First-principles data

r²SCAN-D4//rev-vdW-DF2 run on solid FeRu2(CO)12, molecular crystal, space group Aea2, 4 formula units per primitive cell (remark: the same calculation in rev-vdW-DF2 missed its lab check on differences between like compounds) finished: enthalpy of sublimation at 298 K = 101.4 kJ/mol
r²SCAN+rVV10//rev-vdW-DF2 run on solid Mn(C5H4tBu)2, molecular crystal, space group P21/c, 2 formula units per primitive cell (remark: the same calculation in rev-vdW-DF2 missed its lab check on differences between like compounds) finished: enthalpy of sublimation at 298 K = 110.3 kJ/mol
rev-vdW-DF2 run on solid Sr(C9H10BN6)2 (C9H10BN6 has SMILES c1cnn([BH-](n2cccn2)n2cccn2)c1), molecular crystal, space group P21/c, 4 formula units per primitive cell (remark: this method missed its lab check on differences between like compounds; this functional's sublimation energies depend on the pseudopotentials) finished: enthalpy of sublimation at 298 K = 155.3 kJ/mol